OH-terminated α-cristobalite SiO<sub>2</sub>(101) with 4.9 OH nm⁻² as single silanols, reaction O-Sn(OMe)3* + H2O → O-Sn(OH)(OMe)2* + MeOH (co-reactant's ligand exchange; following O-H* + Sn(OMe)4 → O-Sn(OMe)3* + MeOH; the grafted Sn is bonded to one O and one OH of the surface), 1.63 nm² cell by RPBE//r2SCAN+rVV10 (remark: r2SCAN+rVV10 missed its lab check on barriers) => barrier height ΔE‡ referenced to the adsorbed reactant state 0.42 eV, barrier height measured from the separated reactants 0.09 eV, E<sub>a</sub>,rev (from adsorbed products) 0.29 eV, overall energy barrier including desorption (largest rise from any state to a subsequent one) 0.42 eV